First-principles data

compound, symmetry, case, functional, result
Ba₄CoCuO₆, No. 12, -, DFT (PBEsol), density of states N(E) averaged over approximately EF ± 0.4 eV 0.359 states/eV per atom; spin polarization near the Fermi level -81.00 %; arithmetic mean of the Voigt and Reuss shear moduli 34.13 GPa; Hill-averaged Young's modulus 90.13 GPa; highest Γ-point phonon frequency of the simulation cell 628.3 1/cm; maximum site-projected spin moment 1.498 μ_B
Ta2TiCo9, P-3m1, "+3% biaxial strain in the (0001) plane, other dimensions held", DFT-LDA, density of states N(E) averaged over approximately EF ± 0.4 eV 1.394 states/eV per atom
Mg₃Pd₆Ag₂Au, No. 12, "(001)-plane biaxial strain: +1.6%, cell clamped out of plane", MVS, density of states N(E) averaged over approximately EF ± 0.4 eV 0.299 states/eV per atom
Mn₃PtN, No. 115, -, DFT (r2SCAN), density of states N(E) averaged over approximately EF ± 0.4 eV 0.424 states/eV per atom; arithmetic mean of the Voigt and Reuss shear moduli 77.07 GPa; Hill-averaged Young's modulus 194.4 GPa; elastic constant C11 254.4 GPa; elastic constant C12 67.11 GPa; elastic constant C13 81.23 GPa
HfZrPt₂Se₄Te₄, No. 8, -, DFT (r2SCAN), density of states N(E) averaged over approximately EF ± 0.4 eV 0.183 states/eV per atom
LaPdHgGa₂, No. 22, -, r2SCAN+SOC, density of states N(E) averaged over approximately EF ± 0.4 eV 0.560 states/eV per atom
Y₄HfZrN₆, No. 12, "(001) biaxial strain, ε = -3.6%", r2SCAN+SOC, "density of states N(E) averaged over approximately EF ± 0.4 eV 0.181 states/eV per atom; strain energy per atom 51.66 meV/atom; average in-plane normal stress (+ tensile, − compressive) -17.90 GPa"
Zr2TiCo6Sn3, Immm, -, PBEsol+SOC, density of states N(E) averaged over approximately EF ± 0.4 eV 0.509 states/eV per atom; maximum site-projected spin moment 1.063 μ_B; magnitude of the largest atomic orbital magnetic moment 0.047 μ_B
VNi₂, No. 63, -, DFT (PBEsol), density of states N(E) averaged over approximately EF ± 0.4 eV 0.935 states/eV per atom; spin polarization near the Fermi level 0.96 %; arithmetic mean of the Voigt and Reuss shear moduli 90.38 GPa; Hill-averaged Young's modulus 240.0 GPa; highest Γ-point phonon frequency of the simulation cell 286.8 1/cm; maximum site-projected spin moment 0.350 μ_B
Ta₂CrRh₉, No. 164, -, r2SCAN+rVV10, density of states N(E) averaged over approximately EF ± 0.4 eV 0.791 states/eV per atom; spin polarization near the Fermi level 22.71 %; maximum site-projected spin moment 2.842 μ_B
Lu₂AlSn₃O₆, No. 12, constrained to the Lu₂ScSn₃O₆ lattice, DFT (r2SCAN), density of states N(E) averaged over approximately EF ± 0.4 eV 0.125 states/eV per atom
ZrVB₄, No. 191, 2/2 superlattice, DFT (r2SCAN), density of states N(E) averaged over approximately EF ± 0.4 eV 0.255 states/eV per atom